Computed values

monoclinic Co2Ni5 (C2/c) by r2SCAN → V/N 10.6 Å³ per atom
triclinic Be8Cd8Sn16BiP31 (P1), (01-1) surface plane by r2SCAN → E_surf 0.77 J/m2
orthorhombic Ag2GeSe2S (Cmc21) by r²SCAN+rVV10 → magnetization M 0.00 Bohr magnetons per atom
Bi2TiO5 (Cmc21) by HSE06 → computed smallest direct gap 3.89 eV, computed fundamental gap including spin–orbit effects 3.61 eV
tetragonal Mo2AlSi3 (P4mm), (001) surface plane by r2SCAN → ΔE_ads(H2O) at the r²SCAN level -0.65 eV, ΔE_ads(NH3) at the r²SCAN level -0.92 eV, E_ads(H2O) − E_ads(NH3) (r2SCAN) 0.269 eV
orthorhombic LiSrSb (Pnma), temperature: 300, doping: 20 by r2SCAN → n-type Fermi surface complexity factor Nv*K* at 10²⁰ cm⁻³ and 300 K 2.9, best-to-worst-axis S²σ ratio at 300 K, at the electron concentration that maximises the best-axis S²σ 2.3, complexity factor (p-type, 10²⁰ carriers/cm³, 300 K) 1.3, p-type power factor anisotropy at 300 K (best-axis peak over worst-axis value at the same doping) 1.4
monoclinic Al2Si2O7 (C2/c), Mn_i defect by r²SCAN, against HSE06's band edges → position of the defect's donor level below E_CBM 1.48 eV, acceptor charge transition level referenced to the VBM 6.66 eV, energy separation between the deepest defect level and the nearest band edge 2.89 eV
cubic ZrRh2Cu (Fm-3m), spin polarisation off by r²SCAN+rVV10 → crystal density 10.05 g/cm³, atomization energy per atom 5.98 eV/atom, DOS(EF) 0.801 per eV per atom
tetragonal Ta3B2 (P4/mbm), single copper impurity atom by r2SCAN → solution enthalpy ΔH_sol of copper 1.03 eV, enthalpy of solution of Cu at saturation 1.03 eV, Cu solute misfit volume ΔV 7.6 Å3, enthalpy of solution at saturation relative to that from the pure element 0.00 eV
wurtzite-stannite Ag2HgSnS4 by HSE06 → computed energy gap 1.03 eV; vs measured: band gap = 1.32 eV (wurtzite-stannite)
triclinic Tl16Hg7TcTe16 (P1) by r2SCAN → crystal density 8.01 g/cm³, energy relative to competing phases 70 meV per atom, atomization energy per atom 2.21 eV/atom
mullite-type Bi2Fe4O9 by r²SCAN+rVV10 → magnetization M 0.00 Bohr magnetons per atom
monoclinic BaSr3Sn4O12 (Pm) by r2SCAN → V/N 13.5 Å³ per atom
orthorhombic BaNdGaO4 (P212121) by HSEsol (remark: 4f levels left out) → computed energy gap 5.48 eV
monoclinic cobalt(IV) oxide (CoO2) (C2/m), (10-1) surface plane by r²SCAN+U → CO adsorption energy (ΔE_ads) at a cationic metal or metalloid center -0.87 eV
WC-type zirconium monotelluride by r2SCAN → ΔEf -1.04 eV/atom